First-principles data

When CuHgAl4 in P4/mmm is calculated with HSE, the calculated VBM–CBM gap is 0.00 eV.